When interstitial Mo in 4H-SiC (space group P63mc) (4H polytype, charge +3, spin 3/2, about C3v symmetry, nucleus: Si with 4 C at 1.87 to 1.88 Å, 3.97 Å from the atom with the most spin, mean of 3 alike) is calculated with HSE06 (remark: the ground state is unsure; the isotropic part lacks core polarization), the isotropic hyperfine interaction with the ²⁹Si nucleus is 5.00 MHz and the ²⁹Si dipolar hyperfine coupling T (A∥ = a_iso + 2T) is 0.16 MHz.
We ran rev-vdW-DF2//r2SCAN+rVV10 on initially clean rutile SnO2(110) with 1.6 O atoms per nm² each replaced by 2 Br atoms (1.29 nm² supercell) (remark: sensitive to the slab's thickness) and found that its shift of the vacuum level from the unmodified surface, relative to the potential deep in the slab is 0.06 eV.
We ran r2SCAN on r2SCAN+rVV10 geometries on a C atom (bonded to 2 O and C) of intact adsorbed acetic acid on hydroxylated monoclinic HfO2(001), with 7.6 bridging OH per nm² (coverage 0.95 per nm²) (remark: at best metastable, as a reacted form is lower) and found that its Bader charge on C in the ground state is 1.61 e.
We ran rev-vdW-DF2 on Al(dmap)(CH3) adsorbed on Al-terminated θ-CuAl2(001) precovered with 3.3 dmap per nm² (1.83 nm² cell, dmap: 1-dimethylamino-2-propoxide) and found that its Bader charge on the adsorbate (net) is -0.03 e, its work function change upon adsorption, ΔΦ is -0.11 eV and its largest harmonic frequency of the adsorbed species is 3042 cm-1.
We ran r2SCAN+rVV10 on a surface Pd atom (bonded to 9 Pd, and to Cl of the adsorbate; 0.1 Å above the adsorbate-free surface's top heavy atom; one of 7 alike) beside the adsorbed product of the step MoCl5 → MoCl4* + Cl* on bare (111)-oriented palladium surface (adsorption density 0.95 nm⁻²) (remark: may be in another magnetic state; the product may have lower forms) and found that its shortest Pd–Pd bond length is 2.72 Å, its max. Pd-Pd bond distance is 2.87 Å and its palladium–chlorine bond distance to the adsorbate is 2.56 Å.
When ZnTe:As (F-43m, [As] = 1.1×10²¹ cm⁻³, 6.25% of the Te sublattice) (periodic doping, neutral charge state, lattice vectors held at pristine r2SCAN+rVV10 values, SOC off) is calculated with LAK on r2SCAN geometries (remark: the same calculation in HSE06 missed its lab check), the computed hole-induced band gap change in the pristine host (jellium model, equal carrier density) is 0.005 eV, the blue shift of the absorption edge of the undoped host at the same hole concentration in jellium is 0.458 eV, the optical mass of the pristine host at the same hole density with compensating jellium is 0.552 mₑ and the unscreened free-carrier plasma energy of the dopant-free host under p-type jellium doping to the same carrier concentration is 1.67 eV.
When a Ga atom (neighbours O at 1.79, 1.81, 1.85 and 1.86 Å; nearest metal Ga at 3.16 Å; 2.74 Å from the defect) at an O vacancy holding one H (charge 0; as H on metal; the missing O was bonded to 3 Ga; nearest metals Ga at 1.6 Å, Ga at 2.2 Å, Ga at 2.6 Å, Ga at 2.8 Å and Ga at 3.1 Å) in indium gallium oxide (amorphous, 1 In per 2 Ga) is calculated with r2SCAN (remark: a learned potential made the glass; this form is never the stable one in HSE06), the Ns↑ − Ns↓ in the atom's PAW sphere is -0.001 electrons, the l = 1 projected spin population in the atom's PAW augmentation sphere is -0.003 electrons and the local d spin magnetization in the PAW sphere is 0.000 electrons.
When the band of the symmetric Si-O stretch of OH bonded to Si (2 modes per cell) at the reacting site before the step O-H* + HfCl4 → O-HfCl3* + HCl on α-quartz SiO2(0001) covered with geminal silanols at a density of 9.7 nm⁻² (1.4 nm² surface cell) is calculated with r2SCAN+rVV10 (remark: such values missed their lab check in r2SCAN+rVV10; less sure, as it couples to atoms that were held), the minimum harmonic wavenumber among the band's modes is 874 cm-1 and the ν̃_harm of the band's highest-wavenumber component is 885 cm-1.
We ran ωB97M-V/C-PCM//B3LYP-D4 on Zr–O bond cleavage in the zirconium silicate cluster model Zr(OH)3–OSi(OH)3 by HF with H3O⁺ in aqueous solution (1 M pre-complexed etchant, +3 explicit H2O, new metal-ligand bond forms first) (remark: this method missed its lab check; the change with temperature is unreliable; the metal has fewer neighbors than in many solids, so may react far more easily than its film; the metal may hold too few waters; ωB97M-V's barriers on metals are below measured ones; forms with a further bridge, which can be much lower, were left out) and found that its log10(k_Eyring/s⁻¹) per bond at 80 °C with 1 mol/L pre-associated etchant is 3.1.
When PH3 adsorbed on bare Ni(100) (coverage 1.04 per nm², reacted: split into P (on Ni) and 3 × H (on Ni), 3 P-H bonds opened) is calculated with vdW-DF2 (remark: the same calculation in r2SCAN+rVV10 missed its lab check; other products may be lower), the adsorption energy with surface reaction, referenced to the gas-phase molecule (exothermic negative) is -2.31 eV.
We ran r2SCAN on V_O–2H complex near the interface of a-Al2O3 on a-SiO2 (depth in a-Al2O3 = 5.2 Å, relative to interface 1) (remark: one site in one model; this method missed its lab check) and found that its relaxed O-H bond length, charge +2 is 1.021 Å, its harmonic wavenumber of the O-H stretching vibration for charge state +2 is 2620 cm-1, its O-H stretch wavenumber with anharmonic correction, charge +2 is 2154 cm-1, its harmonic O–D stretching frequency, charge state +2 is 1907 cm-1 and its anharmonic O-D stretch wavenumber at charge state +2 is 1650 cm-1.
We ran rev-vdW-DF2 on substitutional Br at the Mo site 1.7 Å below the Si-terminated (10-11) surface of hexagonal MoSi2 (Br moves off-site on relaxation) (remark: this method missed its lab check on pure metals; a host atom moved far off its site; metastable, as a structure with a displaced host atom lies lower) and found that its ΔE for host + HBr(g) → host with Br replacing one Mo + ½ H2(g) + Mo(s) is 1.45 eV.